First-principles data

With HSE06+D3, we obtain for silver(I) iodide [I4/mmm] a formation energy of -0.24 eV/atom. In the lab, AgI (phase not stated) shows a formation enthalpy of -62 kJ/mol (298 K). With HSE06 hybrid DFT, we obtain for Ga2Ti2O7 [P21/c] a calculated band gap of 5.03 eV. With r2SCAN meta-GGA, we obtain for HfSc₃CN₄ [Cmmm] a calculated least direct gap of 0.30 eV. With r2SCAN+rVV10, we obtain for Ca4Mg5Rh2O4 [I4/mmm] a surface energy of the lowest termination of the easiest face of 0.49 J/m² and a work function of the lowest termination of the easiest face of 3.37 eV. With r2SCAN+rVV10, we obtain for Bi₅GdGe₆Te₁₅ [P31m] a volume of 31.2 Å³/atom. Calculations on the (121) surface of Mg3Ni4P4 [Immm] (no spin) with r2SCAN meta-GGA yield a work function of 4.31 eV. Calculations on the (20-21) surface of barium oxide (Ba₂O) [P-3m1] with r2SCAN+rVV10 yield a surface energy of 0.38 J/m2. With r2SCAN meta-GGA, we obtain for lutetium aluminum fluoride (LuAlF₆) [R-3] a density of 4.65 g/cm³, an energy above competing phases of 29 meV/atom and a cohesive energy of 5.75 eV/atom. With r2SCAN+rVV10, we obtain for KBaBiB₂O₆ [C2/m] a magnetic moment of 0.00 μB/atom. With GGA-PBEsol, we obtain for In₃Zr₈Mg₂Na₂N₄ [P3m1] a magnetic moment of 0.00 μB/atom. Calculations on copper cadmium scandium sulfide (CuCdScS₃) [R3m] with r2SCAN meta-GGA yield a binding energy of a hydrogen-like donor of 187.4 meV, an orbital radius of a hydrogen-like donor of 2.5 Å and a static permittivity that screens a point charge of 14.9. Calculations on LiBTeO5 [Cc] with a fit to the RPA's screening (on r2SCAN's bands) yield an inverse range of the screening of 1.44 Å⁻¹. Calculations on nickel indium oxide (Ni₂In₂O₇) [Fd-3m] with B3LYP yield a magnetic moment of 0.00 μB/atom. Calculations on Li4Ta7TeO22 [R-3] with r2SCANh yield a volume of 12.0 Å³/atom. With band alignment (HSE06, as a correction to r2SCAN+rVV10), we obtain for the ZnLi₂GeSe₂S₂(010) surface [Pc] a margin for making hydrogen at pH 7 by HSE06 of 0.62 eV, a margin for making oxygen at pH 7 by HSE06 of 1.46 eV and a limiting margin for splitting neutral water by HSE06 at the most stable face of 0.62 eV. Calculations on lithium germanide (Li₃Ge) [Fm-3m] with r2SCAN meta-GGA yield a bulk modulus of 35 GPa. With r2SCAN meta-GGA, we obtain for a hydrogen interstitial in magnesium chromium zirconium nitride (MgCrZr₂N₄) [I-4m2] a binding energy of one added H atom of -1.65 eV, a volume that one added H atom takes up of 5.2 Å³ and a change of the cell's net moment with one H atom added of 0.20 μB. Calculations on the (20-1) surface of yttrium bismuth oxide (Y₂Bi₂O) [C2/m] with RPBE yield an adsorption energy of H by RPBE of 0.05 eV. Calculations on the (0001) surface of lithium scandium telluride (LiScTe₂) [P-3m1] with r2SCAN meta-GGA yield a surface energy of 0.36 J/m2. Calculations on Na2Nb2Si3O12 [C2/c] with r2SCAN meta-GGA yield a density of 3.34 g/cm³, an energy above competing phases of 18 meV/atom and a cohesive energy of 6.18 eV/atom. With r2SCAN meta-GGA, we obtain for the thallium indium disulfide(0001) surface [R-3m] an ionization potential of 4.49 eV. With DD-r2SCANH with spin-orbit coupling, we obtain for inverse spinel zinc orthostannate [Imma] a calculated band gap of 3.96 eV. Calculations on the (111) surface of Ir₆BeZnGa₄ intermetallic [P4mm] with r2SCAN meta-GGA yield a surface energy of 1.96 J/m2. With HSEsol, we obtain for Sc₁₆Sr₇TeSe₃₂ [P-1] a calculated band gap of 1.43 eV. Calculations on rubidium thallium fluoride (RbTlF₄) [Pbcm] with r2SCAN meta-GGA yield a hole self-trapping energy of 1.46 eV and a depth of the self-trapped hole's level of 4.28 eV. With r2SCAN meta-GGA, we obtain for the (111) surface of CdGa4O7 [C2/c] a surface energy of 1.17 J/m2. With r2SCAN meta-GGA, we obtain for the (203) surface of NiPd3Pt2 [P4/mmm] a surface energy of 1.88 J/m2. With r2SCAN+rVV10, we obtain for the (201) surface of actinium copper antimonide (AcCuSb₂) [P4/nmm] a surface energy of 0.95 J/m2. Calculations on Al₁₆Zn₈Li₁₆Se₃₇S₂ [P1] with HSE06 hybrid DFT yield a calculated band gap with spin-orbit coupling of 3.17 eV. Calculations on AlLiSi₂N₄ [I-4] with r2SCAN meta-GGA yield a density of 3.16 g/cm³, an energy above competing phases of 35 meV/atom and a cohesive energy of 5.57 eV/atom. Calculations on Y3Ga3Mo2O12 [Ia-3d] with r2SCAN meta-GGA yield a bulk modulus of 170 GPa. With r2SCAN meta-GGA, we obtain for scandium titanium nitride (ScTi₂N₂) [Immm] a density of 4.54 g/cm³, an energy above competing phases of 49 meV/atom, a cohesive energy of 6.29 eV/atom and a states at Fermi level of 0.51 per eV per atom.